Simulation summary

At the LAK on r2SCAN geometries level, a Zn atom (bonded to 4 O at 1.96 to 2.05 Å) in amorphous In-Ga-Zn-O (In:Ga:Zn = 1:1:2) (melt-quench model no. 5, without defects) (remark: such values missed their lab check; a learned potential made the glass) shows a ⁶⁷Zn quadrupole coupling constant (C_Q) of 23.0 MHz.
At the ωB97X-D3(BJ) level, gaseous TaCl3(OH) (name: trichloro(hydroxo)tantalum) shows a center-to-ligand Ta-Cl separation of 2.293 Å, a Ta–O distance of 1.872 Å, a smallest Cl–Ta–Cl bond angle of 100 °, a largest ∠Cl–Ta–Cl of 125 °, a smallest ∠(Cl–Ta–O) of 102 ° and a widest Cl–Ta–O angle of 130 °.
At the r2SCAN+rVV10//rev-vdW-DF2 level, the sublimation of crystalline VOF3 as intact molecules (layered solid with P21/c symmetry and 4 formula units per primitive unit cell) (remark: the same calculation in rev-vdW-DF2 missed its lab check on differences between like compounds; the volume may be wrong, to judge by measurements) shows a ΔE_sub (static, no vibrations) of 74.9 kJ mol⁻¹ and a latent heat of sublimation at 298 K of 70.5 kJ mol⁻¹.
According to RPBE//r2SCAN+rVV10, the etch step (*Si)2(*SiH)GeH + HF(g) → (*Si)(*SiH)GeHF + *SiH (HF breaking the Ge-Si back bond) on 2×1-reconstructed Si0.5Ge0.5(100) surface, one H per dimer atom (one Ge at the site coordinated before the step to H at 1.54 Å and Si at 2.40, 2.41 and 2.44 Å, 1.22 nm² simulation cell) (remark: r2SCAN+rVV10 missed its lab check on barriers; a lower path may exist; one random arrangement of the alloy) has an intrinsic activation energy (relative to the adsorbed reactant) of 1.77 eV, a ΔETS (relative to the separated reactants) of 1.81 eV, a barrier height for the reverse reaction of 1.25 eV and a highest overall barrier between any state and a later state on the energy profile of 1.81 eV.
At the r2SCAN+rVV10//rev-vdW-DF2 level, the reaction [CH3][N]1[Si]2[N]([CH3])[C]12[CH3]* → cyclo[C(CH3)N(CH3)SiN(CH3)]* on Ir(111) (remark: not checked against measurements) shows a ΔE_rxn (species adsorbed separately) of 0.39 eV.
At the r2SCAN with HSE06 band edges level, Cd on Ga's site in ZnInGaO4 (R3m) (remark: a further charge may be stable; this method missed its lab check) shows a highest stable defect charge state of 0.00 e and a minimum stable charge state of -1 e.
At the HSE06 at r2SCAN's lattice level, the carbon–hydrogen complex (C(O)–H(i)) in cubic In2O3 (C1-symmetric defect with net charge -1) shows a H-C bond distance at the defect site of 1.095 Å.
At the rev-vdW-DF2 level, the elementary step CH2* + * → CH* + H* on Ru(0001) (remark: this method missed its lab check) shows an activation barrier relative to the adsorbed reactant of 0.07 eV.
According to PBEsol on rescaled r2SCAN geometries, cleavage through a sheet of interstitial H in the (100) plane of Mo (Im-3m) (20.14 H per nm² or 2 per primitive cell of the plane, neutral cell, cut between atomic planes 1.58 Å apart) (remark: not checked against measurements; may be of another magnetic state) has a change in unrelaxed cleavage energy per H atom with respect to the pristine crystal of -1.01 eV, a critical stress σc for rigid cleavage, estimated at the r²SCAN peak-stress opening of 32.0 GPa and a relative change in maximum cleavage stress with respect to the pristine crystal, estimated at the separation where the r²SCAN traction peaks of -24.1 %.
At the DFT-PBEsol level, Ca-Ti co-doped wurtzite AlN with 16.7% Ca and 16.7% Ti on the cation sites ((0001) growth plane, +3% biaxial strain, one quasi-random Al32Ca8Ti8N48 simulation cell, free of domain walls) (remark: not checked against measurements) shows an elastic tensor component C11 of 245 GPa, an elastic tensor component C12 of 108 GPa, an elastic tensor component C13 of 106 GPa, an elastic tensor component C33 of 162 GPa and an elastic tensor component C44 of 94 GPa.
At the DFT (r2SCAN) level, gadolinium-doped wurtzite GaN (8.33% of cation sites) (zero stress, one Ga44Gd4N48 special quasirandom structure (SQS)) (remark: not checked against measurements) shows a thickness-extensional coupling factor squared, k_t² of 2.7 %.
According to PBEsol on rescaled r2SCAN geometries, a free-standing 0.76 nm thick (110) film of Cu (Fm-3m) (6 monolayers) has a density of states at the Fermi level of 0.373 states/(eV atom).